Calculated properties

In<sub>3</sub>Au<sub>4</sub>Zn (space group P4/mmm), at the lattice parameters of Mg<sub>3</sub>Au<sub>4</sub>Zn by PBEsol -> electronic density of states near the Fermi level (within about 0.2 eV) 0.314 states/eV per atom
ordered In<sub>0.5</sub>Al<sub>0.5</sub>P (space group P3m1), -1.5% strain applied along the [0001] axis by r²SCAN -> length of lattice vector a 4.020 Å, unit cell dimension c 6.510 Å, ρ<sub>calc</sub> 3.713 g/cm3, mean nearest-neighbor separation 2.405 Å, distance from phosphorus to the closest atom in its first coordination shell 2.348 Å, largest P–ligand distance in the first coordination shell 2.540 Å
CoPt2 (space group Immm) by MACE-MPA-0 (machine-learned potential) -> enthalpy of formation -0.06 eV/atom
Sn<sub>2</sub>C (space group I-4m2) by r2SCAN+rVV10 -> electronic density of states near the Fermi level (within about 0.2 eV) 0.329 states/eV per atom